Calculated properties

Within HSE06, the complex formed by an oxygen substitutional on nitrogen and a nitrogen vacancy in cubic BN (space group F-43m) (lowest-energy state along the hop path) (remark: the pair may not be bound; a rival form or path lies close; not checked against measurements) is found to have an algebraically smallest eigenvalue of Pij, the elastic dipole tensor, in the +2 charge state with EF at the valence-band edge (positive if the crystal expands) of -1.3 eV, a median eigenvalue of Pij for q = +2 and EF = Ev (positive = lattice expansion) of -0.6 eV and a maximum eigenvalue of the elastic dipole tensor Pij for q = +2 and EF = E_VBM (positive = expansive) of 0.3 eV.

An O atom (bonded to C; one of 3 alike) of intact adsorbed Co(CO)3(NO) on bare Rh(111) surface (surface coverage 1.01 nm⁻²) was studied in RPBE ΔSCF on r2SCAN+rVV10 geometries (remark: not checked against measurements; at best metastable, as a reacted form is lower), where its O 1s binding energy shift relative to O bonded to C in gas-phase Co(CO)3(NO) (work function of the adsorbate-free surface added) equals -3.64 eV.

Within r2SCAN ΔSCF on r2SCAN+rVV10 geometries, an In atom (bonded to 3 C, and to O of the surface) of intact adsorbed InMe3 on pristine anatase TiO2(101) (surface coverage 0.86 nm⁻²) (remark: not checked against measurements) is found to have a core-level shift (CLS) of In 3d5/2 relative to indium coordinated by 3 C in a free trimethylindium molecule of -1.52 eV, an initial-state component of the In 3d5/2 CLS relative to In bonded to 3 C in gaseous TMIn of -0.18 eV and a final-state relaxation contribution to the In 3d5/2 XPS shift relative to In bonded to 3 C in the gas-phase InMe3 molecule of -1.34 eV.

Within harmonic transition-state theory on r2SCAN+rVV10//rev-vdW-DF2, the reaction Si3H8* → SiH3SiH2SiH2* + H* on Ru/Si-terminated CsCl-type RuSi(110) precovered with 12.3 O per nm² (0.97 nm² of surface per periodic cell) (remark: the same calculation in rev-vdW-DF2 missed its lab check on clean surfaces' barriers; the surface itself rearranges; the layer rearranges into a lower form than its reference; an adsorbed state may be short-lived; it may split as it lands; the layer has a lower arrangement that the search missed; counts from the reactant's rearranged layer; the search may have missed a lower arrangement of the layer; may include a further rebuilding of the surface) is found to have a log10 of the forward rate constant in s⁻¹ at 200 °C of 4.2, a log10 of the forward rate constant in s⁻¹ at 300 °C of 5.5 and a log10 of the forward rate constant in s⁻¹ at 400 °C of 6.4.

Within rev-vdW-DF2, HCOOH* → COOH* + H* on Ru(0001) precovered with 5.9 Cl/nm² (1.02 nm² of surface per periodic cell) (remark: this method missed its lab check on clean surfaces' barriers; any barrier to entering the layer is left out) is found to have a TS energy vs. gas-phase reactant of -0.09 eV.

Within r2SCAN+rVV10, a gain peak (mostly the symmetric B-H stretch of BH2 bonded to two Si) in the infrared difference spectrum (after less before, reacting groups only, field normal to the surface, 20 cm-1 line width) of the step B2H6(g) → BH3* + BH3(g) (at the two atoms of one dimer (bare Si and bare Si)) on otherwise H-terminated Si(001)-2×1 (cell covering 2.4 square nanometres) (remark: not checked against measurements; the product may have lower forms) is found to have a per-cell gain in infrared absorption intensity, given as that of one equally tall line of 22 km/mol.

wurtzite ZnO with Sc on 12.5% of the cation sites and compensating vacancies on 6.25% of the cation sites (stress-free, one quasi-random Zn39Sc6O48 cell, single domain) was studied in LDA (remark: not checked against measurements), where its elastic stiffness constant C11 equals 181 GPa, its elastic stiffness constant C12 equals 115 GPa, its elastic stiffness constant C13 equals 97 GPa, its elastic stiffness constant C33 equals 157 GPa and its elastic stiffness constant C44 equals 34 GPa.

Vanadium (V, which isn't a vacancy) on Ti's site in tetragonal SrTiO3 (space group I4/mcm) (charge -1, spin 1, about C1 symmetry, nucleus: Ti with 6 O at 1.85 to 2.04 Å, 3.87 Å from the atom with the most spin) was studied in PBEsol on HSE06 geometries (remark: not checked against measurements; some of the distortion may be the host's own), where its CQ(⁴⁷Ti) equals -15.7 MHz.